Calculated properties

| crystal | symmetry | theory | result |
|---|---|---|---|
| trigonal InNpSnCl6 | P-31c, No. 163 | r2SCAN+U | site moments (Np) 3.71 μB |
| RbCuNpS3 | Cmcm | r²SCAN | site moments (Cu) -0.06 μB; site moments (Np) 2.98 μB |
| ScMnFe4 | F-43m | r²SCAN | site moments (Sc) -0.52 μB; site moments (Mn) 3.84 μB; site moments (Fe) 2.63 μB |
| triclinic RbPuSnBr6 | P1, No. 1 | r2SCAN+rVV10 | site moments (Pu) 4.79 μB |
| orthorhombic Ag2CoF5 | Pbam, No. 55 | r2SCAN+U+rVV10 | site moments (Ag) 0.25 μB; site moments (Co) 2.79 μB |
| orthorhombic Rb2LiPuBr5 | Cmc2_1, No. 36 | r2SCAN+U | site moments (Pu) 5.56 μB |
| orthorhombic ZrVMn | Imma, No. 74 | r²SCAN | site moments (Zr) -0.45 μB; site moments (V) -1.51 μB; site moments (Mn) 2.88 μB |
| MnNiCu2 | I-4m2 | r²SCAN | site moments (Mn) 3.73 μB; site moments (Ni) 0.50 μB |
| monoclinic Tl3Pb2NpTe6 | C2/m, No. 12 | r2SCAN+rVV10 | site moments (Np) 3.31 μB |
| trigonal RbMgPuBr6 | P-31c, No. 163 | r2SCAN+rVV10 | site moments (Pu) 4.80 μB |
| Rb3Bi2ZrTe6 | C2/m | r2SCAN+rVV10 | site moments (Bi) 0.06 μB; site moments (Zr) 0.57 μB |
| hexagonal PuF3 (plutonium(III) fluoride) | P6_3/mmc, No. 194 | r2SCAN+U | site moments (Pu) 4.48 μB |
| C16H20NiO10 | P-1 | r2SCAN+rVV10 | site moments (Ni) 1.69 μB |
| rhombohedral Sc3Co8Zn | R3m, No. 160 | r²SCAN | site moments (Zn) -0.06 μB |
| Eu2PdH6 | I4/mmm | r²SCAN | site moments (Eu) 6.55 μB; site moments (Pd) 0.05 μB |
| monoclinic NaCoHfS3 | P2_1/m, No. 11 | r²SCAN | site moments (Co) 1.89 μB; site moments (Hf) -0.03 μB |
| orthorhombic Gd2Rh5B4 | Fmmm, No. 69 | r²SCAN | site moments (Gd) 7.12 μB |
| monoclinic NiPd2Cu2 | C2/m, No. 12 | r²SCAN | site moments (Ni) 0.86 μB; site moments (Pd) 0.12 μB |
| tetragonal Ag2GaGeS4 | I-4, No. 82 | r²SCAN | site moments (Ge) 0.14 μB; site moments (S) 0.11 μB |
| Y2Cu2Zn | Immm | r²SCAN | site moments (Y) 0.07 μB |
| cubic K2FePuO6 | Fm-3m, No. 225 | r2SCAN+U | site moments (Fe) 3.90 μB; site moments (Pu) 1.61 μB |
| η-carbide-type Mo3Co3N | - | r²SCAN | site moments (Mo) 0.14 μB |
| monoclinic CsTl2CeF6 | P2_1/c, No. 14 | r2SCAN+U | site moments (Ce) 0.93 μB |
| monoclinic Cs3PuCl7 | Cm, No. 8 | r2SCAN+rVV10 | site moments (Pu) 3.85 μB |